Relaxed structures from a DFT study of In on Ga's site at the Ga core of the 90° Shockley partial in GaP (F-43m)

They can include metastable forms and reference structures, such as a clean host or a free molecule. Learned potentials proposed many of the starting structures, and made any amorphous part.

The defect in the dipole's cell (Ga287InP288, charge -2), relaxed in r2SCAN:
576
Lattice="18.8726 -18.9398 0.0166 21.1277 18.9398 -0.0294 0 0 15.4207" pbc="T T T"
P 19.637 -16.181 0.024
Ga 21.838 -15.383 0.02
P 15.073 -13.02 0.023
P 21.743 -13.022 0.012
Ga 17.301 -12.227 0.021
P 10.563 -9.863 0.027
P 17.277 -9.859 0.013
Ga 12.806 -9.058 0.007
Ga 19.506 -9.072 0.008
P 19.544 -6.708 0.005
Ga 28.325 -6.021 0.01
Ga 8.246 -5.897 0.024
Ga 15.108 -5.903 0.003
Ga 21.772 -5.914 -0.001
P 28.366 -3.703 -0.003
P 34.79 -3.587 0.04
P 8.052 -3.549 0.028
Ga 3.643 -2.755 0.024
Ga 17.508 -2.755 -0.002
P 17.836 -0.405 -0.003
P 36.676 -0.409 0.005
Ga 1.053 0.394 0.029
P 34.069 2.716 0.023
P 20.342 2.76 -0.009
Ga 36.288 3.549 0.009
Ga 16.006 3.611 -0.005
Ga 22.589 3.553 -0.013
P 29.444 5.841 0.024
P 22.687 5.916 -0.006
P 16.075 5.955 0
Ga 18.28 6.729 -0.006
Ga 24.932 6.688 -0.002
Ga 31.685 6.676 0.012
P 18.293 9.082 0
P 24.953 9.056 -0.001
Ga 13.871 9.84 0.018
Ga 27.188 9.845 0.011
Ga 20.503 9.871 -0.006
P 20.458 12.23 -0.004
P 27.152 12.212 0
Ga 16.02 13.004 0.01
Ga 22.673 13.019 -0.006
P 22.558 15.379 -0.01
Ga 18.09 16.173 0.002
Ga 30.537 -2.862 0.116
P 30.194 -0.598 0.105
P 3.301 -0.4 0.075
Ga 34.401 0.335 0.09
Ga 7.553 0.43 0.051
Ga 29.446 3.433 0.059
P 13.834 12.184 0.053
Ga 13.386 0.58 0.231
Ga 11.159 0.617 1.297
Ga 23.408 0.396 1.849
P 10.559 2.857 1.829
P 18.428 -13.016 1.945
P 25.04 -12.973 1.917
Ga 20.643 -12.228 1.94
P 13.914 -9.87 1.942
P 20.61 -9.867 1.934
P 27.22 -9.856 1.909
Ga 16.156 -9.072 1.943
Ga 22.822 -9.071 1.93
Ga 29.444 -9.128 1.923
P 29.432 -6.801 1.922
P 16.2 -6.698 1.944
P 22.847 -6.716 1.927
P 9.455 -6.631 1.945
Ga 11.733 -5.852 1.902
Ga 18.446 -5.913 1.935
Ga 25.063 -5.94 1.919
P 25.152 -3.585 1.913
P 11.865 -3.483 1.9
P 18.578 -3.548 1.938
Ga 27.366 -2.819 1.906
Ga 14.175 -2.706 1.929
Ga 20.825 -2.747 1.92
P 27.671 -0.471 1.897
P 21.138 -0.394 1.906
Ga 16.836 0.399 1.949
Ga 37.761 0.398 1.92
P 4.069 2.764 1.931
P 17.046 2.763 1.922
P 23.708 2.752 1.904
Ga 26.001 3.5 1.903
Ga 6.234 3.623 1.899
Ga 19.262 3.559 1.921
Ga 12.726 3.682 1.894
P 32.803 5.832 1.935
P 19.362 5.921 1.921
P 26.064 5.883 1.918
P 12.77 6.007 1.918
Ga 8.37 6.748 1.872
Ga 14.982 6.733 1.926
Ga 21.584 6.715 1.921
P 14.982 9.075 1.938
P 21.612 9.078 1.924
P 28.34 9.053 1.937
Ga 17.184 9.865 1.927
Ga 23.839 9.868 1.924
P 17.138 12.215 1.929
P 23.806 12.234 1.925
Ga 19.336 13.013 1.924
Ga 26.034 13.04 1.93
P 19.224 15.367 1.918
Ga 21.414 16.169 1.916
P 21.119 18.53 1.919
P 16.321 -16.176 1.955
Ga 18.532 -15.377 1.953
Ga 13.915 -12.259 1.953
Ga 9.443 -9.032 1.957
Ga 31.608 -5.959 2.001
P 4.795 -3.534 1.969
Ga 7.017 -2.685 2.001
Ga 33.726 -2.711 1.971
P 14.641 -0.384 1.978
P 33.238 -0.432 1.961
Ga 4.442 0.407 1.992
P 30.532 2.623 2.031
Ga 32.861 3.415 1.959
Ga 28.325 6.654 1.954
P 31.572 -3.617 2.07
P 6.726 -0.323 2.103
Ga 29.987 0.288 2.213
P 11.313 -0.348 3.518
Ga 26.575 0.363 3.741
Ga 34.475 0.36 3.731
Ga 26.118 -9.107 3.841
P 26.117 -6.77 3.845
Ga 28.338 -6.079 3.845
P 28.333 -3.766 3.822
P 21.89 -3.556 3.849
Ga 24.117 -2.769 3.836
Ga 10.768 -2.643 3.801
P 24.366 -0.412 3.828
P 13.746 2.767 3.81
P 20.352 2.764 3.845
P 7.284 2.893 3.84
Ga 15.954 3.55 3.844
Ga 22.599 3.555 3.832
Ga 9.48 3.668 3.774
P 22.7 5.924 3.842
P 9.47 6.004 3.794
Ga 18.259 6.702 3.848
Ga 24.945 6.707 3.839
Ga 11.677 6.752 3.845
P 11.668 9.084 3.849
P 18.281 9.06 3.85
P 24.979 9.085 3.846
P 27.22 12.287 3.85
P 22.539 15.368 3.85
P 19.648 -16.176 3.88
Ga 21.851 -15.379 3.878
P 15.082 -13.019 3.875
P 21.747 -13.021 3.867
Ga 17.308 -12.227 3.871
Ga 23.948 -12.224 3.858
P 10.56 -9.871 3.88
P 17.283 -9.862 3.866
P 23.909 -9.873 3.855
Ga 19.51 -9.075 3.862
Ga 12.799 -9.046 3.869
P 12.827 -6.658 3.858
P 19.548 -6.713 3.859
Ga 15.09 -5.881 3.874
Ga 21.771 -5.914 3.853
Ga 8.338 -5.771 3.877
P 34.832 -3.596 3.864
P 15.21 -3.511 3.895
P 8.358 -3.356 3.877
Ga 3.615 -2.767 3.883
Ga 17.491 -2.739 3.871
P 3.3 -0.406 3.876
P 17.826 -0.389 3.912
P 36.733 -0.406 3.859
Ga 1.073 0.401 3.861
Ga 13.526 0.387 3.884
Ga 20.078 0.406 3.86
P 27.082 2.696 3.86
P 34.09 2.726 3.87
Ga 29.427 3.422 3.946
Ga 36.306 3.555 3.851
P 29.435 5.83 3.906
P 16.046 5.912 3.85
Ga 31.683 6.666 3.86
Ga 13.88 9.841 3.865
Ga 20.493 9.858 3.851
Ga 27.222 9.895 3.855
P 13.854 12.179 3.883
P 20.451 12.217 3.851
Ga 16.04 12.998 3.859
Ga 22.664 13.009 3.851
Ga 18.126 16.175 3.851
Ga 30.454 -2.903 4.028
Ga 7.726 0.585 4.1
P 29.916 -0.608 4.573
Ga 9.946 0.579 5.163
P 27.837 -0.6 5.479
Ga 27.366 -2.903 5.733
P 33.503 -0.441 5.708
P 10.524 2.825 5.679
Ga 12.727 3.579 5.745
Ga 8.374 6.741 5.736
P 16.319 -16.175 5.813
Ga 18.534 -15.379 5.81
P 18.428 -13.016 5.801
P 25.042 -12.978 5.796
Ga 13.951 -12.225 5.801
Ga 20.644 -12.229 5.796
P 13.932 -9.852 5.792
P 20.611 -9.867 5.79
P 27.223 -9.856 5.77
Ga 16.171 -9.066 5.793
Ga 22.824 -9.071 5.78
Ga 29.439 -9.109 5.792
Ga 9.442 -9.033 5.804
P 29.435 -6.775 5.794
P 16.213 -6.7 5.789
P 22.851 -6.716 5.779
P 9.45 -6.634 5.804
Ga 25.069 -5.952 5.772
Ga 31.64 -6.02 5.838
Ga 18.455 -5.915 5.786
Ga 11.709 -5.822 5.789
P 4.8 -3.556 5.794
P 18.591 -3.555 5.785
P 25.149 -3.601 5.767
P 11.766 -3.428 5.8
Ga 20.832 -2.751 5.778
Ga 33.747 -2.807 5.783
Ga 7.019 -2.698 5.79
Ga 14.09 -2.676 5.828
P 21.136 -0.397 5.785
Ga 4.295 0.398 5.832
Ga 16.681 0.408 5.831
Ga 23.362 0.418 5.761
Ga 37.803 0.406 5.77
P 4.067 2.767 5.792
P 17.026 2.761 5.777
P 23.685 2.769 5.77
Ga 25.959 3.546 5.754
Ga 32.945 3.531 5.803
Ga 6.245 3.613 5.79
Ga 19.255 3.55 5.769
P 12.755 5.934 5.757
P 19.358 5.916 5.775
P 26.049 5.915 5.776
P 32.847 5.905 5.79
Ga 14.963 6.708 5.777
Ga 21.584 6.707 5.77
Ga 28.307 6.687 5.802
P 14.975 9.057 5.788
P 21.611 9.071 5.776
P 28.333 9.075 5.789
Ga 17.183 9.843 5.778
Ga 23.839 9.858 5.775
P 17.147 12.193 5.776
P 23.803 12.223 5.775
Ga 19.343 13.007 5.781
Ga 26.029 13.025 5.773
P 19.236 15.365 5.779
Ga 21.427 16.172 5.783
P 21.171 18.54 5.783
P 31.612 -3.684 5.894
P 6.484 -0.382 5.859
P 14.385 -0.323 5.941
P 30.707 2.686 5.898
Ga 31.335 0.381 6.162
P 9.796 -0.371 7.374
Ga 26.848 0.382 7.529
Ga 10.402 -2.665 7.624
P 24.535 -0.402 7.612
Ga 34.542 0.359 7.621
Ga 9.495 3.63 7.623
P 19.651 -16.176 7.74
Ga 21.85 -15.376 7.733
P 15.078 -13.02 7.733
P 21.754 -13.012 7.723
Ga 17.308 -12.226 7.73
Ga 23.948 -12.184 7.71
P 10.56 -9.858 7.736
P 17.282 -9.859 7.723
P 23.924 -9.835 7.708
Ga 12.804 -9.055 7.717
Ga 19.511 -9.071 7.718
Ga 26.14 -9.063 7.695
P 12.844 -6.676 7.695
P 19.551 -6.707 7.715
P 26.162 -6.712 7.701
Ga 28.383 -5.957 7.714
Ga 8.265 -5.875 7.733
Ga 15.103 -5.902 7.714
Ga 21.779 -5.911 7.708
P 28.446 -3.595 7.702
P 34.829 -3.638 7.708
P 8.176 -3.514 7.732
P 15.234 -3.54 7.709
P 21.907 -3.547 7.702
Ga 3.659 -2.758 7.739
Ga 17.503 -2.752 7.71
Ga 24.138 -2.75 7.686
P 17.83 -0.402 7.71
P 36.758 -0.419 7.7
Ga 20.06 0.409 7.695
P 27.118 2.732 7.655
P 34.088 2.711 7.731
P 7.335 2.778 7.697
P 20.339 2.765 7.703
P 13.816 2.888 7.699
Ga 16.007 3.615 7.705
Ga 22.585 3.562 7.697
Ga 36.311 3.555 7.718
P 22.687 5.924 7.704
P 29.436 5.862 7.729
P 9.464 5.971 7.656
P 16.074 5.958 7.706
Ga 11.676 6.716 7.682
Ga 18.281 6.729 7.704
Ga 24.931 6.7 7.708
Ga 31.683 6.684 7.714
P 11.67 9.052 7.69
P 18.294 9.082 7.71
P 24.958 9.069 7.709
Ga 13.878 9.821 7.721
Ga 20.506 9.868 7.707
Ga 27.195 9.862 7.717
P 20.464 12.226 7.709
P 27.166 12.234 7.708
Ga 16.046 12.957 7.703
Ga 22.679 13.017 7.707
P 22.571 15.376 7.708
Ga 18.121 16.152 7.705
P 3.321 -0.402 7.8
Ga 1.084 0.4 7.763
Ga 7.593 0.393 7.763
Ga 29.433 3.467 7.761
P 13.85 12.163 7.754
Ga 30.672 -2.89 7.884
Ga 13.389 0.59 7.942
P 31.279 -0.601 8.406
Ga 11.165 0.587 9.006
P 33.313 -0.592 9.396
P 11.779 -3.427 9.489
P 27.677 -0.459 9.517
P 10.554 2.834 9.534
P 25.041 -12.976 9.623
Ga 20.647 -12.225 9.649
P 13.915 -9.877 9.646
P 20.616 -9.863 9.643
P 27.217 -9.854 9.618
Ga 22.828 -9.065 9.638
Ga 29.44 -9.136 9.629
P 29.43 -6.806 9.632
P 16.202 -6.701 9.649
P 22.859 -6.708 9.634
Ga 18.448 -5.914 9.642
Ga 25.077 -5.931 9.627
Ga 11.713 -5.816 9.588
P 25.169 -3.572 9.616
P 18.586 -3.549 9.639
Ga 33.749 -2.913 9.649
Ga 27.387 -2.819 9.621
Ga 14.133 -2.695 9.613
Ga 20.831 -2.745 9.625
P 21.149 -0.391 9.611
Ga 23.42 0.405 9.561
Ga 37.761 0.406 9.641
P 4.074 2.764 9.643
P 17.045 2.767 9.633
P 23.706 2.759 9.612
Ga 32.838 3.421 9.647
Ga 25.994 3.51 9.618
Ga 6.24 3.617 9.602
Ga 19.261 3.563 9.635
Ga 12.719 3.672 9.605
P 32.795 5.833 9.636
P 19.362 5.925 9.635
P 26.061 5.891 9.627
P 12.767 5.998 9.629
Ga 14.981 6.723 9.636
Ga 21.585 6.716 9.635
Ga 8.367 6.75 9.576
P 14.984 9.064 9.648
P 21.614 9.08 9.638
P 28.337 9.067 9.645
Ga 17.185 9.855 9.641
Ga 23.842 9.87 9.638
P 17.141 12.206 9.646
P 23.811 12.236 9.639
Ga 19.34 13.004 9.638
Ga 26.041 13.042 9.642
P 19.226 15.361 9.635
Ga 21.417 16.166 9.629
P 21.115 18.529 9.637
P 16.329 -16.173 9.667
Ga 18.542 -15.374 9.665
P 18.431 -13.014 9.656
Ga 13.915 -12.264 9.658
Ga 16.157 -9.075 9.651
Ga 9.443 -9.027 9.667
P 9.452 -6.628 9.656
Ga 31.628 -6.058 9.726
P 4.826 -3.531 9.674
Ga 7.06 -2.684 9.704
P 14.637 -0.38 9.688
Ga 4.455 0.407 9.709
Ga 16.834 0.402 9.661
P 30.487 2.654 9.738
Ga 28.317 6.673 9.663
P 31.59 -3.729 9.832
P 6.739 -0.327 9.817
Ga 29.839 0.354 9.983
P 11.315 -0.343 11.238
P 12.828 -6.654 11.534
P 28.329 -3.765 11.537
Ga 24.123 -2.764 11.544
Ga 10.768 -2.642 11.461
P 24.399 -0.409 11.523
P 36.605 -0.414 11.505
Ga 26.627 0.35 11.451
Ga 34.307 0.377 11.506
P 13.747 2.768 11.522
Ga 22.603 3.553 11.549
Ga 9.475 3.676 11.47
P 9.466 6.009 11.497
P 19.648 -16.177 11.592
Ga 21.851 -15.379 11.587
P 15.07 -13.029 11.583
P 21.745 -13.021 11.577
Ga 17.301 -12.234 11.58
Ga 23.946 -12.224 11.564
P 10.561 -9.867 11.588
P 17.279 -9.868 11.575
P 23.907 -9.873 11.563
Ga 19.508 -9.077 11.57
Ga 26.115 -9.107 11.552
Ga 12.8 -9.042 11.563
P 26.114 -6.769 11.555
P 19.548 -6.714 11.565
Ga 28.335 -6.082 11.558
Ga 15.091 -5.879 11.574
Ga 21.772 -5.914 11.559
Ga 8.339 -5.771 11.592
P 21.895 -3.554 11.552
P 34.819 -3.606 11.608
P 15.213 -3.508 11.567
P 8.361 -3.356 11.601
Ga 3.615 -2.766 11.582
Ga 17.494 -2.738 11.563
P 3.29 -0.406 11.585
P 17.833 -0.388 11.618
Ga 1.059 0.399 11.58
Ga 13.529 0.389 11.597
Ga 20.088 0.405 11.569
P 27.085 2.699 11.565
P 34.051 2.733 11.56
P 20.356 2.764 11.555
P 7.28 2.9 11.55
Ga 36.296 3.543 11.554
Ga 15.954 3.551 11.556
P 16.046 5.913 11.565
P 22.702 5.922 11.555
P 29.428 5.86 11.612
Ga 11.675 6.748 11.553
Ga 18.257 6.705 11.563
Ga 24.948 6.704 11.558
Ga 31.682 6.673 11.571
P 11.666 9.078 11.556
P 18.279 9.064 11.569
P 24.98 9.082 11.56
Ga 13.885 9.811 11.584
Ga 20.492 9.859 11.565
Ga 27.222 9.895 11.57
P 13.861 12.141 11.619
P 20.448 12.219 11.568
P 27.222 12.287 11.564
Ga 16.037 12.98 11.581
Ga 22.662 13.009 11.563
P 22.538 15.368 11.558
Ga 18.109 16.169 11.557
Ga 30.454 -2.912 11.745
Ga 29.412 3.468 11.665
Ga 7.725 0.593 11.809
P 29.898 -0.603 12.172
Ga 9.943 0.619 12.858
P 27.844 -0.61 13.21
P 11.852 -3.473 13.395
P 10.523 2.856 13.378
Ga 8.37 6.736 13.444
P 16.295 -16.18 13.518
Ga 18.518 -15.388 13.516
P 18.417 -13.023 13.511
P 25.036 -12.973 13.504
Ga 13.949 -12.221 13.512
Ga 20.636 -12.235 13.505
P 20.603 -9.872 13.5
P 27.216 -9.863 13.479
P 13.93 -9.846 13.495
Ga 16.169 -9.064 13.501
Ga 22.816 -9.076 13.489
Ga 29.433 -9.118 13.499
Ga 9.444 -9.034 13.518
P 29.417 -6.791 13.506
P 16.212 -6.698 13.492
P 22.84 -6.721 13.488
P 9.454 -6.633 13.516
Ga 25.058 -5.955 13.483
Ga 18.455 -5.914 13.493
Ga 11.728 -5.847 13.478
P 4.776 -3.56 13.497
P 18.589 -3.553 13.486
P 25.134 -3.602 13.477
Ga 27.356 -2.917 13.463
Ga 20.834 -2.752 13.484
Ga 33.698 -2.804 13.527
Ga 6.983 -2.697 13.492
Ga 14.133 -2.684 13.511
P 21.155 -0.4 13.488
P 33.431 -0.445 13.485
Ga 4.288 0.398 13.536
Ga 16.688 0.406 13.54
Ga 23.392 0.405 13.477
Ga 37.691 0.392 13.473
P 4.062 2.767 13.501
P 17.027 2.761 13.488
P 23.693 2.76 13.482
Ga 19.257 3.548 13.481
Ga 25.971 3.527 13.48
Ga 32.921 3.539 13.525
Ga 6.235 3.623 13.497
Ga 12.73 3.587 13.455
P 12.757 5.94 13.469
P 19.359 5.914 13.486
P 26.054 5.902 13.49
P 32.847 5.911 13.498
Ga 14.965 6.708 13.495
Ga 21.584 6.704 13.483
Ga 28.31 6.685 13.527
P 14.976 9.055 13.513
P 21.61 9.068 13.488
P 28.334 9.073 13.504
Ga 17.178 9.855 13.497
Ga 23.838 9.854 13.487
P 17.135 12.208 13.509
P 23.799 12.219 13.486
Ga 19.331 13.018 13.494
Ga 26.025 13.02 13.484
P 19.216 15.378 13.493
Ga 21.411 16.178 13.487
P 21.099 18.54 13.473
Ga 31.62 -6.028 13.552
P 31.574 -3.701 13.612
P 6.475 -0.375 13.564
P 14.394 -0.328 13.649
P 30.694 2.707 13.573
Ga 31.26 0.393 13.787
P 9.754 -0.245 15.077
In 10.428 -2.665 15.349
P 24.539 -0.41 15.343
Ga 26.899 0.341 15.28
Ga 9.492 3.635 15.333
Ga 23.935 -12.197 15.422
P 23.904 -9.854 15.42
Ga 26.117 -9.095 15.407
P 26.116 -6.758 15.413
P 12.849 -6.68 15.404
P 21.897 -3.551 15.415
P 15.242 -3.542 15.418
Ga 24.127 -2.748 15.404
Ga 20.069 0.403 15.4
P 27.133 2.707 15.377
P 7.321 2.804 15.408
P 13.815 2.883 15.409
P 9.463 5.976 15.367
Ga 11.675 6.721 15.393
P 11.668 9.057 15.401
